Calculated properties

DFT (PBEsol) run on SrMg3PbN4 in Cm, #8, +3% uniaxial strain along [001] finished: computed Eg = 0.5 eV
DFT (PBEsol) run on FeNiF6 in R-3, #148 finished: E_form = -1.8 eV atom⁻¹